Simulation summary

Compound & Symmetry & System & Method & Remark & Result \\
\hline
hexagonal GaN & - & In_Ga–V_N complex, N↑ − N↓ equivalent to 1 μB at q = +2 and 0 μB at q = +1 & HISS & this method missed its lab check & transition level ε(2+/1+) measured from the VBM 0.49 eV; transition level ε(2+/1+) measured down from the CBM 3.57 eV \\
wurtzite ZnO & No. 186 & Zr_Zn defect, net charge +2 e & DFT-HSE06 & - & nearest-neighbor Zr–O distance (3 O atoms) 1.97 Å; Zr–O bond-stretching force constant (3 nearest O neighbours) 16.0 eV/Å²; distance between Zr and its 4th closest O neighbour 1.99 Å; spring constant along the line from zirconium to the 4th closest oxygen atom 14.8 eV/Å² \\
reaction Cu(hfac)2(g) + 2 Al(C2H5)3(g) → CuAl2(s) + 3/2 CF3CHCHC(CF3)O(g) + 6 C2H4(g) + HCHO(g) + 3/2 CO(g) + 3 HF(g) & - & hfac: hexafluoroacetylacetonate & ωB97M(2) with measured sublimation enthalpies and rev-vdW-DF2's formation energy of the solid & the same calculation in ωB97M-V missed its lab check & ΔH_rxn(298 K) 4.06 eV \\
NiAl & No. 221 & unsupported (111) film with a thickness of 1.07 nm, made, 13-atomic-layer slab, Al termination on both surfaces, ordered N overlayer adsorbed on the upper one at a coverage of 7.1 atoms/nm², 300 K, current ∥ [10-1] & DFT-r2SCAN & not checked against measurements & ballistic conductance normalised to width 7.15 G₀/nm; ballistic Landauer conductance per cross-sectional area G/A 0.516 ×10¹⁵ S/m²; specific ballistic conductance (G/A) divided by its bulk value 0.502; CRTA conductivity divided by the bulk value at identical τ 0.294; G_bal/G_bal,clean along the same crystal direction 0.758 \\
MoSi2 & No. 139 & Cu in solid solution, element-rich limits at μi = μi(pure element) or where a vacancy formation energy reaches zero, other compounds neglected & DFT-r2SCAN & this method missed its lab check; may not be converged with the cell's size; this route is in doubt & equilibrium activation energy for diffusion by the Mo vacancy mechanism, relative to its most stable site (Mo-rich limit) 12.77 eV; activation energy for Si-vacancy-mediated diffusion at equilibrium under Mo-rich conditions, referenced to the most stable site 2.75 eV; activation energy for Mo-vacancy-mediated diffusion at equilibrium under Si-rich conditions, referenced to the most stable site 9.24 eV; equilibrium activation energy for diffusion by the Si vacancy mechanism, relative to its most stable site (Si-rich limit) 3.45 eV \\
perfect crystal of fcc Rh & - & stretched perpendicular to the (111) plane at 0 K, zero lateral and shear strain, smallest unit cell, which cannot slip, positive values tensile & DFT-PBEsol & - & σn at ε = 18% 44.0 GPa; σn at ε = 21% 44.3 GPa; σn at ε = 21.75% 44.2 GPa; σn at ε = 22.5% 44.1 GPa; σn at ε = 24% 43.7 GPa; σn at ε = 27% 42.4 GPa \\
Al/Nb co-substituted Pca2₁ ZrO2 (Al on 12.5% of cation sites, Nb on 12.5% of cation sites) & - & zero external stress, single Zr24Al4Nb4O64 SQS cell, lowest-lying free (unconstrained) switching path found, 32-f.u. cell & HSE06 on r2SCAN+rVV10 geometries & not checked against measurements & energy barrier to polarisation reversal, ΔEb 4.1 meV per formula unit \\
Ru(0001) slab with an ordered (2×2) overlayer of O adatoms in threefold hcp positions (¼ monolayer) & - & Hf atom (bonded to H and 12 C) of intact adsorbed HfCp2Me2, θ = 0.99 nm⁻² & r2SCAN ΔSCF on r2SCAN+rVV10 geometries & not checked against measurements; at best metastable, as a reacted form is lower; less sure for a transition metal in a compound & core-level Hf 4f7/2 binding-energy shift (relative to Hf bonded to 12 C in gaseous HfCp2Me2, after adding the adsorbate-free surface's work function) 0.21 eV; initial-state part of the Hf 4f7/2 shift (relative to Hf bonded to 12 C in gaseous HfCp2Me2, after adding the adsorbate-free surface's work function) 2.21 eV; final-state (screening) part of the Hf 4f7/2 shift (relative to Hf bonded to 12 C in gaseous HfCp2Me2, after adding the adsorbate-free surface's work function) -2.00 eV \\
gas-phase negative ion formation via e⁻ + RuI(CO)2 → Ru(CO)2 + I⁻ & - & - & ωB97M-V//ωB97X-D3(BJ) & not checked against measurements & 0 K thermochemical threshold energy -0.11 eV \\
AlN (wurtzite), Be content 12.5% and Si content 12.5% of cation sites & - & relaxed lattice parameters and positions (zero stress), one Al36Be6Si6N48 SQS, no configurational averaging & r2SCAN+rVV10 & - & mean in-plane Born effective charge of Al (plane normal to c) 2.55 e; mean BEC of Al along c 2.72 e; mean in-plane Born effective charge of Si (plane normal to c) 3.09 e; mean BEC of Si along c 3.27 e; mean in-plane Born effective charge of Be (plane normal to c) 1.79 e; mean BEC of Be along c 1.84 e \\
two-Si-backed N dangling-bond trap near the Si2N2O-on-Si(001) interface & - & 4.7 Å into the amorphous Si2N2O from interface 2, total charge 0, reaction: N-H + H′2 → N-H′ + HH′ & RPBE + transition-state theory with a kT/h prefactor & one path at one site in one model; not checked against measurements & log10 of the ZPE-corrected forward rate constant in s⁻¹ at 125 °C -19.0; log10 of the ZPE-corrected forward rate constant in s⁻¹ at 400 °C -5.7; common logarithm of the zero-point-corrected back-reaction rate in s⁻¹ at 125 °C -19.0; common logarithm of the zero-point-corrected back-reaction rate in s⁻¹ at 400 °C -5.7 \\
H3O⁺-assisted hydrolysis of Al(OH)F(H2O)–OAl(OH)2(H2O) (a cluster mimicking Al2O3) at the Al–O bond in water & - & hydrolytic pathway, 1 M etchant, 3 added explicit waters & PBE0-D3(BJ)/SMD//B3LYP-D4 & this method missed its lab check; includes the metal's uptake of water; the metal may hold too few waters; forms with a further bridge, which can be much lower, were left out & Gibbs free energy of the reactant complex relative to the separated reactants at 25 °C -52.3 kJ mol⁻¹; Gibbs energy of activation Δ‡G from separated reactants (aluminum–oxygen bond cleavage, T = 25 °C) 4.0 kJ mol⁻¹; Gibbs free energy of the product complex relative to the separated reactants at 25 °C -14.9 kJ mol⁻¹ \\
the gas-phase dissociative ionization e⁻ + AgCp → Ag + Cp⁺ + 2 e⁻ & - & - & B2GP-PLYP-D3(BJ)//ωB97X-D3(BJ) & not checked against measurements & 0 K thermochemical threshold energy 9.80 eV \\
bare Cu(111) & - & RuO4 adsorbed on a full inhibitor layer of ethanethiol (bound by EtSH → C2H5S* + ½ H2; 6.1 per nm²), less one molecule per cell,, 1.48 nm² cell & r2SCAN+rVV10 & not checked against measurements; the inhibitors move aside, over an unknown barrier & adsorption energy for molecular (undissociated) adsorption, negative if favourable -3.02 eV \\
gas-phase reaction Rh(cod)Cp → Rh(cod) + Cp & - & cod: 1,5-cyclooctadiene & a collision-limit estimate on ωB97M-V//PBE0-D3(BJ) with Lindemann falloff & not checked against measurements; unsure, as CCSD(T) disagrees & log10 of the upper-bound rate coefficient in s⁻¹ (300 °C, 100 Pa N2 buffer gas) -14.8 \\
gas-phase reaction TeH(NiPr2) → TeH(NHiPr) + propene & - & - & ωB97M-V//PBE0-D3(BJ) & not checked against measurements & reaction enthalpy at 298 K 65.4 kJ mol⁻¹; ΔG (298 K, 1 bar) 9 kJ mol⁻¹; ΔG (500 K, 1 bar) -31 kJ mol⁻¹; ΔG (700 K, 1 bar) -70 kJ mol⁻¹ \\
amorphous indium-gallium oxide (1:5 In:Ga) & - & O atom (bonded to 1 In and 2 Ga; 3.99 Å from the defect) at an O vacancy (charge +2; the missing O was bonded to 3 Ga; nearest metals Ga at 2.1 Å, Ga at 2.6 Å, Ga at 2.7 Å, Ga at 3.1 Å and Ga at 3.4 Å) & LAK on r2SCAN geometries & such values missed their lab check; a learned potential made the glass; includes a lasting rearrangement of the glass; the sign means little, as η is near 1 & ¹⁷O quadrupole coupling constant (C_Q) -2.30 MHz \\
hydroxylated α-cristobalite SiO2(101) surface with a single-silanol density of 4.9 OH/nm² & - & etch step (*CH2)(*O)2SiF + HCl(g) → (*O)2SiClF + *CH3 (HCl breaking the Si-C back bond; CH2 in place of one of the site's O neighbours), cell area 1.63 nm² & rev-vdW-DF2//r2SCAN+rVV10 & not checked against measurements & adsorption energy before reaction (negative if bound) -0.45 eV; ΔE from the separated reactants to the product 0.40 eV \\
hafnon (HfSiO4) & - & V_O–V_O complex, charge -1, spin 1/2, about C1 symmetry, nucleus: O with 1 Si at 1.60 Å and 2 Hf at 2.05 to 2.58 Å, 2.58 Å from the atom with the most spin & PBEsol on HSE06 geometries & this charge is never the stable one & ¹⁷O Fermi contact term -11.0 MHz; electron–nuclear dipolar coupling constant T for ¹⁷O (A∥ = A_iso + 2T) -1.19 MHz; oxygen-17 quadrupole coupling constant (QCC) -2.78 MHz; Voronoi spin population of the atom 0.012 electrons \\
Si-doped wurtzite Al0.75Sc0.25N with Si on 6.25% of cation sites and charge-compensating vacancies on 2.08% of cation sites & - & (0001) layer biaxially strained by -2%, one quasi-random Al32Sc12Si3N48 structure, one polar domain & DFT-PBEsol & not checked against measurements & 33 component of the piezoelectric stress tensor e 1.75 C/m²; 31 component of the piezoelectric stress tensor e -0.69 C/m²; 15 component of the piezoelectric stress tensor e -0.45 C/m²; clamped-film piezoelectric coefficient e31,f -1.48 C/m² \\
amorphous In-Zn oxide (In:Zn = 5:1) & - & In atom (bonded to 5 O; 2.99 Å from the defect) at interstitial H (charge +1; as a hydroxyl; nearest metals In at 2.6 Å, In at 2.7 Å, In at 2.9 Å, In at 3.0 Å and In at 3.2 Å) & DFT-r2SCAN & such values missed their lab check, which had only other elements; a learned potential made the glass & C_Q (e²qQ/h) of ¹¹⁵In 300 MHz; asymmetry parameter η of the electric field gradient tensor 0.75 \\
bare Ge(001)-2×1 surface & - & reaction SiH3Cl(g) → SiH2Cl* + H* (dissociative adsorption) at the two atoms of one dimer (bare Ge and bare Ge), surface supercell of 2.56 nm² & r2SCAN+rVV10 & not checked against measurements & adsorption energy before reaction (negative if bound) -0.37 eV; ΔE_rxn from the separated reactants to the product -1.64 eV \\
dissociative electron attachment to gas-phase BH(OH2) producing BH⁻ and H2O & - & - & PBE0-D3(BJ)//ωB97X-D3(BJ) & not checked against measurements; a structure keeps a stray imaginary mode; the neutral has a lower form & 0 K thermochemical threshold energy 0.09 eV \\
bare TiN(100) versus amorphous SiO2 with 4.1 OH per nm² & - & initial uptake of MoCl5 after the inhibitor (dimethylamino)trimethylsilane (100 Pa; a full layer wherever it stays), precursor partial pressure 10 Pa & transition-state theory on optB88-vdW//r2SCAN+rVV10 (no better than guessing on published processes) & r2SCAN+rVV10 missed its lab check on sticking probabilities; first steps on ideal surfaces, not a film's selectivity; one patch of a glass that a learned potential made; the slab has a lower form; this approach missed its lab check on selectivity & log₁₀ of the uptake-rate ratio of TiN(100) to SiO2 at 250 °C 13.7 \\